First-principles data

With CCSD(T)//ωB97X-D3(BJ), we obtain for electron-induced heterolytic cleavage of gas-phase AgBr into the Ag cation and the Br anion (remark: not checked against measurements) a thermochemical threshold energy at 0 K of 7.05 eV.
With ωB97M-V//ωB97X-D3(BJ), we obtain for the gas-phase dissociative electron attachment e⁻ + HfCp2Br → HfCp2⁻ + Br (remark: not checked against measurements) a thermochemical threshold energy at 0 K of 4.71 eV.
With B2GP-PLYP-D3(BJ)//ωB97X-D3(BJ), we obtain for dissociative ionization of gaseous FeO(OH) to FeO⁺ + OH + 2e⁻ by electron impact (remark: not checked against measurements; a ground state's spin is unsure) a thermochemical threshold energy at 0 K of 12.31 eV.
Calculations on dissociative electron capture by Sb(SiH3)2 in the gas phase giving Sb(SiH3) + SiH3⁻ with CCSD(T)//ωB97X-D3(BJ) (remark: not checked against measurements) yield a thermochemical threshold energy at 0 K of 0.90 eV.